Computed values

r²SCAN+D3(BJ) gives SnMoS3Te (P3m1, no. 156) (at 4 GPa) a density of 5.950 g/cm³, a mean distance to the nearest neighbour of 2.589 Å and a mean distance from the Sn site to its 3 nearest neighbours of 2.491 Å.
r2SCAN meta-GGA predicts that Ti2GaO (R3m, no. 160) has a density of 5.920 g/cm³, a mean distance to the nearest neighbour of 2.280 Å, a lattice constant a of 2.904 Å, a lattice constant c of 20.91 Å and a mean distance from the O site to its 6 nearest neighbours of 2.132 Å.
r2SCAN meta-GGA predicts that La4PAsBiSb (P2/m) has a density of 6.378 g/cm³, a mean distance to the nearest neighbour of 3.134 Å, a lattice constant a of 7.774 Å, a lattice constant b of 4.488 Å, a lattice constant c of 7.844 Å and a β of the conventional cell of 109.3 °.
DFT (PBEsol) gives Y3CoZn2 (P4/mmm) a density of 6.158 g/cm³, a mean distance to the nearest neighbour of 2.958 Å, a lattice constant a of 3.425 Å, a lattice constant c of 10.49 Å and a mean distance from the Co site to its 8 nearest neighbours of 2.899 Å.
r2SCAN meta-GGA predicts that Mn5SbAs4 (Immm, no. 71) has a density of 6.157 g/cm³, a mean distance to the nearest neighbour of 2.613 Å, a lattice constant a of 3.737 Å, a lattice constant b of 5.329 Å, a lattice constant c of 18.86 Å and a mean distance from the Mn site to its 6 nearest neighbours of 2.660 Å.
DFT (PBEsol) predicts that CuPt-ordered GaAlAs2 (R3m, no. 160) has a density of 4.388 g/cm³, a mean distance to the nearest neighbour of 2.466 Å, a lattice constant a of 4.012 Å, a lattice constant c of 20.08 Å and a mean distance from the As site to its 4 nearest neighbours of 2.468 Å.
r2SCAN meta-GGA gives Ba4In3Ga3Si2 (Imm2, no. 44) a density of 5.218 g/cm³, a mean distance to the nearest neighbour of 2.924 Å, a lattice constant a of 4.513 Å, a lattice constant b of 20.72 Å, a lattice constant c of 7.889 Å and a mean distance from Ga to its 3 nearest neighbours of 2.592 Å.
r2SCAN meta-GGA gives NbMoCu6 (P4/mmm) a density of 9.218 g/cm³, a mean distance to the nearest neighbour of 2.544 Å, a lattice constant a of 4.153 Å, a lattice constant c of 5.955 Å and a mean distance from the Cu site to its 12 nearest neighbours of 2.680 Å.
HSE06 hybrid DFT gives Ca2CoZnO2Se2 (P3m1) (remark: not the ground state) a density of 4.355 g/cm³, a mean distance to the nearest neighbour of 2.137 Å, a lattice constant a of 3.870 Å, a lattice constant c of 11.60 Å and a mean distance from the Ca site to its 3 nearest neighbours of 2.321 Å.
r2SCAN meta-GGA gives Hf4CB3 (P4/mmm, no. 123) a density of 11.57 g/cm³, a mean distance to the nearest neighbour of 2.348 Å, a lattice constant a of 3.378 Å, a lattice constant c of 9.535 Å and a mean distance from the B site to its 6 nearest neighbours of 2.398 Å.
r2SCAN meta-GGA predicts that MnCo2Sn (Fm-3m) (-3% uniaxial strain along [110]) has a density of 9.304 g/cm³, a mean distance to the nearest neighbour of 2.539 Å, a shortest distance from Co to its first shell of neighbours of 2.536 Å, a longest distance from Co to its first shell of neighbours of 2.598 Å and a mean transverse strain of 0.887 %.
In the lab, WTe2 (orthorhombic, Pmn21) shows a density of 9.43 g/cm³ (298 K). r²SCAN+rVV10 gives 2H-WTe2 (P63/mmc) a density of 9.458 g/cm³, a mean distance to the nearest neighbour of 2.723 Å, a lattice constant a of 3.539 Å, a lattice constant c of 14.21 Å and a mean distance from W to its 6 nearest neighbours of 2.723 Å.
DFT (PBEsol) gives Y2MnNi3Ge4 (C222, no. 21) a density of 7.427 g/cm³, a mean distance to the nearest neighbour of 2.472 Å, a lattice constant a of 5.621 Å, a lattice constant b of 9.896 Å, a lattice constant c of 5.622 Å and a mean distance from Mn to its 4 nearest neighbours of 2.317 Å.
r2SCAN meta-GGA gives VNb (P4/nmm, no. 129) a density of 7.626 g/cm³, a mean distance to the nearest neighbour of 2.681 Å, a lattice constant a of 3.143 Å, a lattice constant c of 6.342 Å and a mean distance from the Nb site to its 14 nearest neighbours of 2.941 Å.
r2SCAN meta-GGA gives Ti2MoC (C2/m) a density of 6.391 g/cm³, a mean distance to the nearest neighbour of 2.224 Å, a lattice constant a of 5.046 Å, a lattice constant b of 3.113 Å, a lattice constant c of 6.965 Å and a β of the conventional cell of 104.6 °.
r2SCAN meta-GGA predicts that SnPbC2Si8 (P1, no. 1) has a density of 4.338 g/cm³, a mean distance to the nearest neighbour of 2.125 Å, a lattice constant a of 6.526 Å, a lattice constant b of 6.551 Å, a lattice constant c of 6.565 Å and a mean distance from C to its 4 nearest neighbours of 2.057 Å.
r2SCAN meta-GGA predicts that Al3Ru2 (P-3m1, no. 164) has a density of 6.133 g/cm³, a mean distance to the nearest neighbour of 2.495 Å, a lattice constant a of 4.188 Å, a lattice constant c of 5.046 Å and a mean distance from the Ru site to its 11 nearest neighbours of 2.650 Å.
r2SCAN meta-GGA predicts that TaTi3Ge2 (I4mm, no. 107) has a density of 8.057 g/cm³, a mean distance to the nearest neighbour of 2.629 Å, a lattice constant a of 3.662 Å, a lattice constant c of 14.44 Å and a mean distance from the Ta site to its 5 nearest neighbours of 2.665 Å.
HSE06 hybrid DFT predicts that Pb2GeTe2F2 (P-4m2, no. 115) has a density of 7.131 g/cm³, a mean distance to the nearest neighbour of 2.701 Å, a lattice constant a of 4.220 Å, a lattice constant c of 10.20 Å and a mean distance from the Pb site to its 4 nearest neighbours of 2.571 Å.
r2SCAN meta-GGA predicts that AlInGaBSb4 (Pm) has a density of 5.353 g/cm³, a mean distance to the nearest neighbour of 2.510 Å, a lattice constant a of 6.121 Å, a lattice constant b of 4.230 Å, a lattice constant c of 8.500 Å and a β of the conventional cell of 90.04 °.
DFT (PBEsol) gives Sn5MgS4Te2 (P3m1) a density of 4.252 g/cm³, a mean distance to the nearest neighbour of 2.766 Å, a lattice constant a of 4.689 Å and a mean distance from the Sn site to its 4 nearest neighbours of 2.859 Å.
DFT (PBEsol) predicts that ScTaN2O (Ima2) has a density of 7.797 g/cm³, a mean distance to the nearest neighbour of 2.051 Å, a lattice constant a of 7.705 Å, a lattice constant b of 5.361 Å, a lattice constant c of 5.566 Å and a mean distance from the Sc site to its 5 nearest neighbours of 2.183 Å.
r2SCAN meta-GGA gives BeZn3S4 (P-4m2, no. 115) a density of 3.799 g/cm³, a mean distance to the nearest neighbour of 2.261 Å, a lattice constant a of 3.706 Å, a lattice constant c of 10.61 Å and a mean distance from the S site to its 4 nearest neighbours of 2.281 Å.
r2SCAN meta-GGA predicts that AuInSe2 (P1, no. 1) has a density of 7.102 g/cm³, a mean distance to the nearest neighbour of 2.506 Å, a lattice constant a of 4.382 Å, a lattice constant b of 7.005 Å, a lattice constant c of 7.242 Å and a mean distance from Se to its 3 nearest neighbours of 2.590 Å.